Computed values

DFT (r2SCAN) gives Nb$_{2}$IrB$_{2}$ (Immm) a states at the Fermi level of 0.49 per eV per atom.